First-principles data

Within r²SCAN+rVV10, WMoCl6 (Fm-3m, No. 225) is found to have an E_f of -0.82 eV atom⁻¹. Zn4TlP3 (P4/mmm) was studied in DFT-r2SCAN, where its total magnetic moment per atom equals 0.00 μB/atom. Within BEEF-vdW, LiAgMnS2 (Fdd2, No. 43) is found to have an E_f of -0.73 eV atom⁻¹. As measured, Sr3Ga2P4 (C2/c) has a density of 3.931 g/cm³ (monoclinic, single crystal, 200 K, X-ray density). Sr3Ga2P4 (C2/c, No. 15) was studied in DFT-r2SCAN, where its mass density equals 3.89 g/cm³, its E_compound − E_competing phases equals -13 meV/atom and its cohesive energy per atom equals 3.79 eV atom⁻¹.